First-principles data

Within mBEEF, VPdAu in C2/c is found to have a D(E) averaged from about 0.4 eV below to about 0.4 eV above EF of 0.725 states/eV per atom.